Simulation summary

We ran BEEF-vdW, on RPBE's structures on tetragonal ZrPd5Si(112) surface (space group P4/mmm, no. 123) (slab: large) and found that its adsorption energy ΔE_O calculated with the BEEF-vdW functional is -0.68 eV.
We ran DFT-PBEsol on tetragonal LaNi2P2 (space group I4/mmm, no. 139) and found that its net magnetization is 0.00 Bohr magnetons per atom.
We ran r²SCAN+rVV10 on tetragonal ThZrBi (space group I4/mmm, no. 139) and found that its net magnetization is 0.00 Bohr magnetons per atom.
We ran HSE06+D3 on tetragonal BiGa3(NO2)4(NO3)16 (space group I-4, no. 82) and found that its calculated band gap in the presence of spin-orbit coupling is 3.80 eV, its density is 2.46 g/cc and its decomposition energy (negative if stable) is 4 meV per atom.
When Ag in an interstitial position (Ag_i) in cubic Cd3BeSe4 (space group P-43m, no. 215) is calculated with r²SCAN+rVV10 (remark: in a cell of 16 atoms), the relaxation volume Ω_rel of an interstitial silver atom is 13.6 Å^3.
When CuMg2GaSe4 (space group I-4) is calculated with derived from HSE06, and from the study of doping limits (r²SCAN, against HSE06's band edges), the energy span from the hole-doping limit to the electron-doping limit is 1.10 eV.
We ran DFT-HSE06 on Tb2Zr2O7 (space group Fd-3m) and found that its formation enthalpy is -3.63 eV/atom.
We ran DFT-r2SCAN on brown phase BaNd2CuO5(100) surface and found that its specific surface energy is 1.31 J/m².
When orthorhombic Sr2ZnP2 (space group Ibam, no. 72) is calculated with DFT-HSE06, the calculated bandgap energy is 1.41 eV.
We ran DFT-r2SCAN on Sr2MgP2 (space group Cmc21) and found that its formation enthalpy is -1.23 eV/atom.
We ran DFT-r2SCAN on monoclinic CsBiSiS4(100) surface (space group P21/c, no. 14) and found that its ionization potential (IP) is 4.13 eV.
We ran DFT-r2SCAN on a dilute C impurity in triclinic Zr7N8 (space group P-1, no. 2) and found that its enthalpy of solution of C substituting for N is 0.83 eV, its N-site substitutional solution enthalpy of C at solute saturation is 0.83 eV and its relaxation volume of C on the N site is 2.2 Å^3.
When RbK3(SeO3)2 (space group P-3) is calculated with G0W0 with the Bethe-Salpeter equation (from r²SCAN), the energy of the lowest-lying direct excitonic state at the G₀W₀+BSE level is 5.56 eV and the calculated excitonic binding energy entering the optical bandgap is 2.08 eV.
When cubic Zr2TcTl (space group Fm-3m, no. 225) is calculated with DFT-r2SCAN, the calculated bandgap energy is 0.00 eV.
We ran DFT-r2SCAN on CsAg (space group R-3m) and found that its net magnetization is 0.00 Bohr magnetons per atom.
When orthorhombic Ca5Sb2Te2 (space group Cmce, no. 64) is calculated with DFT-HSE06, the calculated bandgap energy is 1.32 eV.